Computed values

We ran DFT-PBEsol on the polar Pca2₁ phase of Hf0.25Zr0.75O2 with 3.12 cat.% Si (stress-free, one quasi-random Zr24Hf7SiO64 cell, single domain, axis 1 the long one and 3 along the polarization as counted from fluorite) (remark: not checked against measurements) and found that its elastic modulus C44 is 76 GPa, its elastic modulus C55 is 72 GPa and its elastic modulus C66 is 107 GPa. We ran DFT-PBEsol on polar orthorhombic (Pca21) HfO2 with Ba on 6.25% of the cation sites and compensating vacancies on 3.12% of the O sites ((111) film at -2% biaxial strain, one quasi-random Hf30Ba2O62 cell, single domain, axis 1 the long one and 3 along the polarization as counted from fluorite) (remark: not checked against measurements) and found that its elastic modulus C44 is 85 GPa, its elastic modulus C55 is 74 GPa and its elastic modulus C66 is 99 GPa. When polar orthorhombic Hf0.75Zr0.25O2 (space group 29) with cation-site Ga at 12.5% and compensating O vacancies on 3.12% of the O sublattice (stress-free, one quasi-random Hf21Zr7Ga4O62 cell, single domain, axis 1 the long one and 3 along the polarization as counted from fluorite) is calculated with DFT-HSE06 (remark: not checked against measurements; the polar phase is strongly distorted), the elastic modulus C44 is 73 GPa, the elastic modulus C55 is 49 GPa and the elastic modulus C66 is 82 GPa. When orthorhombic Pca21 ZrO2 in which Al atoms clustered next to one another take 12.5% of the metal sites and 3.12% of the O atoms are removed to balance the charge (stress-free, Zr28Al4O62 cell, single domain, axis 1 the long one and 3 along the polarization as counted from fluorite) is calculated with DFT-PBEsol (remark: not checked against measurements), the elastic modulus C44 is 68 GPa, the elastic modulus C55 is 45 GPa and the elastic modulus C66 is 90 GPa.